Calculated properties

Calculations on SrMgC2O6 in R-3 with DFT-r2SCAN yield an εs of 9.
With optB88-vdW, we obtain for tetragonal scheelite BVO in I4_1/a, no. 88 (biaxial ε∥ = +3%, (110) plane) an E(ε) − E(0) of 12.24 meV atom⁻¹ and a direction-averaged in-plane stress σip (positive for tension) of 4.289 GPa.
With HSE06+BSE, we obtain for BaMgW2O8 in I-4m2 a binding energy of the lowest Q = 0 exciton of 1.615 eV, a photon energy of the first optically allowed exciton resonance of 4.223 eV and a n at 589 nm including e–h interaction of 1.885.
With r2SCAN+rVV10, we obtain for tetragonal ordered Mo0.75W0.25O3 in P4, no. 75 an atomic volume of 13 Å^3/atom.
Calculations on NaCl-type magnesium selenide (strained +3.6% in shear between [110] and [001]) with DFT-PBEsol yield an E(ε) − E(0) of 3.530 meV atom⁻¹ and a τ of 1.554 GPa.
With PET-OMat-S (machine-learned potential), we obtain for monoclinic ordered MgHf0.5Zr0.5N2 in P2/m, no. 10 a bulk modulus of 176 GPa.
With PET-MAD-S 1.6 (machine-learned potential), we obtain for tetragonal NaGaSe2 in I-42d, no. 122 (remark: without LO-TO splitting) a maximum zone-center phonon frequency (no LO-TO splitting) of 251 1/cm.
With DD-PBE0+SOC, we obtain for rhombohedral YWN3 in R3c, no. 161 a calculated minimum direct band gap of 2.117 eV.
With DFT-PBEsol, we obtain for cubic RhSn2 in Fm-3m, no. 225 (biaxial ε∥ = -2%, (001) plane) a calculated band-gap energy of 0.0 eV. Experiment gives unstrained RhSn2 (C16, I4/mcm) a band gap of 0 eV (a metal, no gap).
With MACE-MPA-0 (machine-learned potential), we obtain for monoclinic K2GaScO4 in P2/m, no. 10 an atomic volume of 13 Å^3/atom.
Calculations on tetragonal MgHfCu2 in P4/mmm, no. 123 with DFT-PBEsol yield a ρ0λ averaged over transport directions of 9.255 10⁻¹⁶ Ω m², a bulk resistivity × MFP, basal plane of 8.633 10⁻¹⁶ Ω m², a ρ0 × λ (∥ c) of 10.82 10⁻¹⁶ Ω m² and a Poisson's ratio νH in the Hill approximation of 0.322.
Calculations on tetragonal Mo2Ag2Cu in I4mm, no. 107 (under 4 GPa) with EAM (force field) (remark: doubtful: it relaxed to a cell whose proportions differ from the given one's by over 8%) yield an atomic volume of 16 Å^3/atom.
Calculations on monoclinic ordered Cd0.75Zn0.25Se0.75Te0.25 in Pm, no. 6 ((010) in-plane biaxial strain of -2.4%, no out-of-plane cell relaxation) with Stillinger-Weber (force field) yield an E(ε) − E(0) of 13.59 meV atom⁻¹ and a direction-averaged in-plane stress σip (positive for tension) of -3.388 GPa.
With DFT (LDA), we obtain for VSe2 in P42/mnm an atomic volume of 20 Å^3/atom.
Calculations on monoclinic SrCd2Br5Cl in Cm, no. 8 with PET-OMAD-S (machine-learned potential) yield a bulk modulus of 10 GPa.
Calculations on cubic Si4C3Ge in P-43m, no. 215 (biaxial ε∥ = +3%, (001) plane) with PBEsol+D3(BJ) yield an E(ε) − E(0) of 18.90 meV atom⁻¹ and a direction-averaged in-plane stress σip (positive for tension) of 8.251 GPa.